Mg$_3$O$_5$V$_2$ (space group P2$_1$/m) was studied in r²SCAN+U, where its net moment equals 0.0 μB per atom.